Simulation summary

With LDA, we obtain for TiWO5 (Amm2) a V/N of 12.7 Å³ per atom.
With GGA-PBEsol, we obtain for MgZn₃O₄ (No. 25) (biaxially strained by -2% in the (001) plane) a V/N of 11.7 Å³ per atom.
Calculations on MoWO₅ (No. 38) with GGA-PBE yield a density of states N(E) averaged over approximately E_F ± 0.2 eV of 0.314 states/eV per atom.
With GGA-PBEsol, we obtain for In₃GaAs₃Bi (No. 38) a mass density of 6.054 g/cm³, a mean nearest-neighbor separation of 2.627 Å, an a-axis lattice constant of 4.294 Å, a b-axis length of 8.719 Å, a cell length c of 12.42 Å and an average Bi-site bond length (4 nearest neighbors) of 2.810 Å.
Calculations on a sheet of Al2InGaTeSe3 (+1% biaxial strain in its plane) with LDA yield an E(ε) − E(0) of 1.697 meV/atom and a mean in-plane 2D stress (positive = tensile) of 0.834 N/m.
Calculations on Hf2S3O (P21) (+1.2% biaxial strain in the (001) plane) with GGA-PBE yield an a-axis lattice constant of 5.914 Å, a b-axis length of 6.055 Å, a cell length c of 6.542 Å, a mass density of 6.683 g/cm³, a mean nearest-neighbor separation of 2.302 Å and a shortest bond length from O to its first coordination sphere of 2.104 Å.
With GGA-PBE, we obtain for Nb₄C₂PS (No. 187) (biaxially strained by -1.2% in the (0001) plane) a theoretical band gap E_g of 0.00 eV.
Calculations on Cu₅S₄Se (No. 160) with PET-MAD-S 1.6 (machine-learned potential) yield a bulk modulus of 90 GPa.
Calculations on NbW₂ReSe₈ (No. 156) (applied [112̄0]–[11̄00] shear of +4.5%) with PBE+D3(BJ) yield a mean nearest-neighbor separation of 2.531 Å, a shortest bond length from Re to its first coordination sphere of 2.499 Å and a longest Re bond length in the first coordination shell of 2.534 Å.
With MACE-MPA-0 (machine-learned potential), we obtain for Ca₂ZrSnO₆ (No. 123) a V/N of 13.9 Å³ per atom.
With MACE-MPA-0 (machine-learned potential), we obtain for CuZnSn₂O₆ (No. 146) (at 16 GPa) a V/N of 10.9 Å³ per atom.
With LAK, we obtain for a free-standing 2D crystal of Sb₄Se₃Te₃ (uniaxial strain ε_xx = +0.75%, x ∥ shortest lattice vector) a valence band maximum below the vacuum level of 5.22 eV.
Calculations on GeSi₄C₅ (No. 8) with r²SCAN yield a formation energy per atom of 0.31 eV/atom.
With GGA-PBEsol, we obtain for AgIn₃As₂Se₂ (No. 115) a formation energy per atom of -0.28 eV/atom.
Calculations on NiCu (Pm-3m) with GGA-PBEsol yield a formation energy per atom of 0.09 eV/atom.
Calculations on a free-standing 2D crystal of InSe with GGA-PBEsol yield a conduction band minimum below the vacuum level of 4.32 eV.
With PET-OMat-S (machine-learned potential), we obtain for Nb₃P (No. 121) a formation energy per atom of -0.63 eV/atom.
With GGA-PBEsol, we obtain for HfZr₂Nb₂N₅ (No. 107) (at 5 GPa) an a-axis lattice constant of 3.142 Å, a cell length c of 22.28 Å, a mass density of 9.313 g/cm³, a mean nearest-neighbor separation of 2.204 Å, a shortest bond length from Nb to its first coordination sphere of 2.222 Å and a longest Nb bond length in the first coordination shell of 2.253 Å.
Calculations on LiMg2 (P63/mmc) with PET-OMat-S (machine-learned potential) yield a bulk modulus of 27 GPa.
Calculations on Ni3Al (Fm-3m) with GGA-PBE yield a theoretical band gap E_g of 0.00 eV. Measurements on Ni3Al (Cu3Au type, Pm-3m) find a band gap of 0 eV (a metal, no gap).
Calculations on ZrTiS2Se2 (P3m1) (-3% biaxial strain in the (0001) plane) with PBE+D3(BJ) yield an a-axis lattice constant of 3.456 Å, a cell length c of 11.74 Å, a mass density of 4.941 g/cm³, a mean nearest-neighbor separation of 2.507 Å, a shortest bond length from Zr to its first coordination sphere of 2.507 Å and a longest Zr bond length in the first coordination shell of 2.653 Å.
With GGA-PBE, we obtain for wurtzite CuCl (P63mc) a lowest Γ-point phonon frequency excluding acoustic modes (imaginary reported as negative) of 30.22 cm-1.
Calculations on Ge2Ga2Se5 (P-3m1) with LDA (remark: doubtful: it includes the strain energy of another functional's geometry) yield a formation energy per atom of -0.32 eV/atom.
With GGA-PBEsol, we obtain for Sn₃GeO₈ (No. 12) (biaxially strained by +1.5% in the (001) plane) a theoretical band gap E_g of 0.70 eV.